Simulation summary

Within optB88-vdW//r²SCAN+rVV10, the reaction AlCl3 → AlCl2* + Cl* at a full inhibitor layer of aniline (bound by aniline → C6H6N* + ½ H2; 2.7 per nm²) on clean tungsten (110) surface (1.48 nm² supercell) (remark: not checked against measurements; the inhibitors move aside, over an unknown barrier) is found to have a transition-state energy (relative to the separated reactants) of -0.67 eV, an activation barrier (from the adsorbed state) of 1.06 eV and a reaction energy (from the separated reactants to the adsorbed products) of -0.91 eV.
Bis(ethylcyclopentadienyl)ruthenium adsorbed on a full inhibitor layer of (dimethylamino)trimethylsilane (bound by SiMe3(NMe2) + H* → SiC3H9* + C2H7N; 3.1 per nm²) on hydroxylated monoclinic HfO2(-111) slab with a terminal OH density of 2.3 nm⁻² and a bridging OH density of 2.3 nm⁻² (1.31 nm² supercell) was studied in transition-state theory on HSE06-D3(BJ)//r²SCAN+rVV10 (remark: not checked against measurements; crowded by its periodic images; with estimated vibrations), where its log10 of the rate constant of molecular desorption in s⁻¹ (150 °C) equals 10.8 and its log10 of the rate constant of molecular desorption in s⁻¹ (250 °C) equals 12.3.
Within optB88-vdW//r²SCAN+rVV10, the reaction 2 SiC4H11O3* → SiC4H12O3* + C4H9 + SiHO3* at a full inhibitor layer of butyltrihydroxysilane (bound by Si(nBu)(OH)3 → SiC4H11O3* + ½ H2; 5.6 per nm²) on bare TiN(100) surface (1.78 nm² supercell) (remark: r2SCAN+rVV10 missed its lab check on layers' densities and losses; other bonds change too) is found to have an activation barrier of 3.23 eV.
Within r²SCAN+rVV10, the reaction O-H* + Mn(EtCp)2 → O-Mn(EtCp)* + EtCpH (Mn(EtCp)2 = bis(ethylcyclopentadienyl)manganese) on methylated a-SiO2 (SiOCH model) with 2.8 Si-CH3 and 1.4 OH per nm² (1.45 nm² supercell) (remark: this method missed its lab check on barriers; one patch of a glass that a learned potential made; the gas's spin state is unsure; the slab may have a lower form) is found to have a transition-state energy (relative to the separated reactants) of -0.67 eV.
Within transition-state theory on r²SCAN+rVV10, dimethylbis(methylcyclopentadienyl)hafnium adsorbed on a full inhibitor layer of (dimethylamino)trimethylsilane (bound by SiMe3(NMe2) → SiC5H14N* + ½ H2; 1.9 per nm²) on clean ruthenium (0001) surface (surface cell area 1.57 nm², p = 10 Pa) (remark: not checked against measurements; with estimated vibrations) is found to have a log10 of the equilibrium fractional coverage by the intact molecule, ignoring reactions (250 °C) of -8.2.
Within rev-vdW-DF2//r²SCAN+rVV10, the reaction C8H18O3P* + H2O → OctPO3H2 + OH* at a full inhibitor layer of octylphosphonic acid (bound by OctPO3H2 → PC8H18O3* + ½ H2; 5.4 per nm²) on clean copper (111) surface (1.48 nm² supercell) (remark: r2SCAN+rVV10 missed its lab check on layers' densities and losses; a higher saddle may lie on the way; an unconfirmed saddle; other bonds change too) is found to have a transition-state energy (relative to the separated reactants) of 0.56 eV.